Calculated properties

## MgTl2SiTeSe3 (space group Cm)
PET-OMat-S (machine-learned potential) results
atomic volume: 30.1 Å3/atom

## PtCuO2 (space group R-3m)
PET-MAD-S 1.6 (machine-learned potential) results
atomic volume: 11.0 Å3/atom

## ordered PbS0.6Se0.4 (space group I4/mmm)
hybrid DFT (HSE06) results
atomic volume: 27.7 Å3/atom

## Hf6MnAsP (space group P-6)
DFT-PBEsol results
atomic volume: 17.9 Å3/atom